{"compound": "bare low-quartz SiO₂(0001) closed by Si-O-Si bridges", "system": "band of the antisymmetric C-H stretch of CH3 bonded to Si (6 modes per cell) at the reacting site after the step SiMe3(NMe2) → SiMe3* + NMe2*, in-plane cell area of 1.4 nm²", "method": "r2SCAN+rVV10", "remark": "the product may have lower forms", "average length of the stretching bonds [Å]": 1.093, "Cartesian force constant of the bonded pair projected onto the bond axis [eV/Å²]": 30.3}